Q: What does r²SCAN+D3(BJ) give for Sb at the Si position (Sb(Si)) (site 5 of 5) in triclinic CaSi2O5 (1-in-8 replacement)?
A: The total magnetization of the cell is 1 Bohr magnetons and the largest on-site spin moment is 0.236 Bohr magnetons.

Q: What does HSE12 give for Ir at the Ru position (Ir(Ru)) in tetragonal NbRuPt2 (P4/mmm) (1-in-8 replacement)?
A: The density of electronic states g(E) within roughly 0.4 eV on either side of the Fermi level is 0.416 states/eV per atom.

Q: What does MACE-MPA-0 (machine-learned potential) give for a neutral vacant In site (Va(In)) (site 4 of 6) in trigonal In6P2As3Sb (P3m1) (36-atom host supercell, chemical potentials taken from the elemental phases)?
A: The formation energy E_f is -0.12 eV.

Task: estimate the HSE12s result for tetragonal Ra2TeF2 (I4/mmm).
Answer: calculated E_gap 3.30 eV

Q: What does HSE06 hybrid DFT give for a 2D form of ordered BiSbSe1.5Te1.5?
A: The VBM depth below vacuum is 5.68 eV.

Q: What does DFT-LDA give for a sheet of Ta2WMoO11 (R3m) (1 layer) (remark: doubtful)?
A: The mh* (harmonic average over directions) is 2.128 m0.

Task: estimate the DFT (PBEsol) result for a neutral vacant Fe site (Va(Fe)) in tetragonal Fe2GaSi (P4/mmm) (32-atom host supercell, chemical potentials taken from the elemental phases).
Answer: formation energy E_f 1.11 eV

Q: What does HSE06 hybrid DFT give for a L12 VPt3(311) slab (film thickness 3.5 Å) (remark: doubtful: it includes the strain energy of another functional's geometry)?
A: The specific surface energy is 2.24 J m⁻².

Task: estimate the r2SCAN meta-GGA result for a monoclinic NbW4Mo(100) slab (C2/m) (film thickness 15.5 Å).
Answer: vacuum work function 4.26 eV

Q: What does DFT (PBEsol) give for a cubic EuPd3(111) slab (Pm-3m) (film thickness 7.1 Å)?
A: The mean distance to the closest neighbouring atom is 2.821 angstrom, the z_max − z_min of the slab's atomic positions is 5.203 angstrom and the shortest interatomic distance is 2.799 angstrom.

Task: estimate the DFT (PBEsol) result for monoclinic Cu4AgPd2In3Sn2 (Cm) (remark: doubtful: a label or description may not fit the structure that was computed).
Answer: Cu4Ag3In3Sn2–Cu4Pd3In3Sn2 mixing energy (R3m endmembers as reference) -6.484 meV atom⁻¹

Task: estimate the DFT-LDA result for Ag4Cu3Al (R3m) (remark: doubtful: it includes the strain energy of another functional's geometry).
Answer: enthalpy of formation 0.08 eV/atom

Task: estimate the HSE06 hybrid DFT result for a (100) slab of HfCuSi2 (thickness ≈ 7 Å).
Answer: vacuum work function 4.37 eV

Q: What does DFT-LDA give for a monoclinic MgY2F8(001) slab (C2/m) (film thickness 8.6 Å)?
A: The EA is 1.79 eV.

Task: estimate the r²SCAN+D3(BJ)-ATM result for a monoclinic Ca2Zn3In(010) slab (Cm) (film thickness 4.5 Å).
Answer: specific surface energy 1.03 J m⁻²

Task: estimate the DFT (PBEsol) result for rhombohedral Sc2SbTe (R-3m).
Answer: bulk modulus K 70 GPa

Q: What does r2SCAN meta-GGA give for a hexagonal Zr3Co2PdAl3(10-10) slab (P-62m) (film thickness 12.0 Å)?
A: The mean distance to the closest neighbouring atom is 2.548 angstrom, the z_max − z_min of the slab's atomic positions is 10.69 angstrom and the shortest interatomic distance is 2.484 angstrom.

Q: What does DFT (PBEsol) give for a (100) slab of MnGe4Se5 (t ≈ 9 Å, outermost Ge atoms replaced with Pb)?
A: The net magnetization is 0.50 μB/atom.

Task: estimate the PET-OMat-S (machine-learned potential) result for Ge at the Bi position (Ge(Bi)) in monoclinic Ba2SrNBi (P2/m) (1-in-6 replacement).
Answer: substitutional energy 1.59 eV

Task: estimate the r2SCAN meta-GGA result for a neutral vacant Zn site (Va(Zn)) in tetragonal TiCu3Zn4 (P4/mmm) (32 atoms/cell).
Answer: mean outward NN displacement Δr around the defect -0.037 angstrom and maximum host-atom displacement 0.223 angstrom

Q: What does r2SCAN meta-GGA give for the (100) surface of AgInBi (Immm) (6.2 Å film)?
A: The vacuum work function is 3.83 eV.

Task: estimate the DFT (PBEsol) result for monoclinic In5Se (Cm).
Answer: calculated E_gap 0.00 eV

Task: estimate the r²SCAN+rVV10 result for a 2D form of rhombohedral AlCl3 (aluminium chloride) (R-3) (thickness of 4 layers).
Answer: calculated E_gap 6.08 eV

Q: What does HSEsol give for neutral interstitial H (H(i)) in orthorhombic RbHS (rubidium hydrosulfide) (Cmcm) (24 atoms/cell)?
A: The calculated widest gap in the density of states around EF is 2.040 eV, the calculated occupied-unoccupied gap is 1.592 eV, the total magnetization of the cell is 1 Bohr magnetons and the largest on-site spin moment is 0.483 Bohr magnetons.

Task: estimate the r2SCAN meta-GGA result for a neutral vacant Y site (Va(Y)) (next to 3 Sb and 3 Te) in rhombohedral Y8Sb3PTe4 (R-3m) (32 atoms/cell).
Answer: density of electronic states g(E) within roughly 0.4 eV on either side of the Fermi level 0.332 states/eV per atom

Task: estimate the DFT (PBEsol) result for a (110) slab of TaNbCrRu (thickness ≈ 11 Å).
Answer: vacuum work function 4.64 eV

Task: estimate the DFT (PBEsol) result for a tetragonal Ti5Ru4Rh(110) slab (P4/mmm) (film thickness 8.6 Å).
Answer: density of electronic states g(E) within roughly 0.2 eV on either side of the Fermi level 0.706 states/eV per atom

Task: estimate the r²SCAN+D3(BJ) result for N at the O position (N(O)) in cubic K2LaO6I (Fm-3m) (16.7% N doping).
Answer: total magnetization of the cell 1 Bohr magnetons and largest on-site spin moment 0.569 Bohr magnetons

Task: estimate the DD-r²SCANH result for a neutral Pb vacancy in BaPbHgO2Br2 (Cm) (28-atom cell).
Answer: calculated widest gap in the density of states around EF 2.591 eV and calculated occupied-unoccupied gap 2.231 eV

Task: estimate the HSE06 hybrid DFT result for the (001) surface of Au6Ag5Ge (Immm) (6.1 Å film).
Answer: density of electronic states g(E) within roughly 0.2 eV on either side of the Fermi level 0.269 states/eV per atom

Task: estimate the HSE06+D3(BJ) result for monoclinic TaSn2S6 (C2/m).
Answer: density of electronic states g(E) within roughly 0.2 eV on either side of the Fermi level 0.145 states/eV per atom

Q: What does r2SCAN meta-GGA give for rhombohedral FrLuS2 (R-3m)?
A: The calculated direct gap Eg,dir is 2.844 eV.